Simulation summary

Ta4N4SeS3 [I4mm], neutral sulfur vacancy (next to 4 N, 2 S, 2 Se and 5 Ta), 24-atom simulation cell
functional: DFT (PBEsol)
calculated widest DOS gap near the Fermi level E_F: 0.439 eV
calculated E_LUMO − E_HOMO: 0.000 eV

In2Ga2MgCdO8 [Pm]
functional: MACE-MPA-0+D3(BJ) (machine-learned potential)
bulk modulus B: 145 GPa

ScNbSiGe(010) surface [Pmc21], 5.2 Å slab
functional: DFT (PBEsol)
surface energy σ: 2.29 J m⁻²

face-centered cubic cadmium metal(111) surface, 7.6 Å slab
functional: DFT (PBEsol)
remark: doubtful: the k-mesh, or the interpolation on it, may be too coarse
DOS within ~0.2 eV of E_F: 0.303 states/eV per atom